Computed values

formula & symmetry & method & result \\
\hline
Li$_5$Zn$_2$Si$_2$ & P$\bar{3}$m1, no. 164 & r2SCAN+rVV10, from the Fermi surface & average unscreened plasma frequency 3.99 eV \\
BaRe$_2$O$_8$ & I$\bar{4}$m2, no. 119 & r2SCAN & V/N 20.8 Å3/atom \\